Formula; Space group; Case; Theory; Remark; Result
α-O2Se; -; uniaxial strain ∥ [100]: -1.2%; HSE06+D3(BJ); -; calculated band gap E_g 5.0 eV
ordered Fe2Ga0.5Al2.5; P4/mmm, #123; magnetic moments reversed on every other (110) plane; TASK; -; magnetic moment per atom 0.0 Bohr magnetons per atom
SOBr2; P21/m; -; PBEsol+D3; doubtful; effective mass of electrons 2.57 m_e
Co9TiVW; R3m, #160; (11-20) biaxial strain, ε = -2.4%; PET-OMat-S (machine-learned potential); -; "elastic strain energy 18.35 meV atom⁻¹; mean in-plane stress (negative in compression) -11.13 GPa"